Simulation summary

Q: What does SevenNet-l3i5+D3(BJ) (machine-learned potential) give for In<sub>2</sub>GeSiO<sub>7</sub> in #8?
A: The cell volume per atom is 12.7 A^3/atom.

Task: estimate the DFT (PBEsol) result for a two-dimensional structure of GaAl<sub>2</sub>In<sub>3</sub>Se<sub>6</sub> (remark: doubtful).
Answer: hole eff. mass (directional harmonic avg.) 0.288 m0